Computed values

| Formula | Symmetry | Method | Fröhlich coupling α of the more strongly coupled carrier, with r2SCAN's phonons |
|---|---|---|---|
| LiCuCdGeS4 | I-4 | r²SCAN's bands and phonons, by Fröhlich's formula | 1.0 |
| Mg2AlGe2P5 | C2221 | r²SCAN's bands and phonons, by Fröhlich's formula | 0.4 |